DFT results

According to DFT-LDA, the La-Ga compound LaGa<sub>2</sub> (P6/mmm) has a density of states within about 0.2 eV of the Fermi energy of 0.586 states/eV per atom and a ⟨v<sub>F</sub>⟩ of 4.398 10⁵ m/s.
According to GGA-PBE, the vanadium niobium oxide VNbO<sub>4</sub> (P-42<sub>1</sub>m) has a net magnetic moment μ of 0.33 μB per atom.